First-principles data

r2SCAN meta-GGA predicts that beta-thallium triborate has a bulk modulus K of 27 GPa.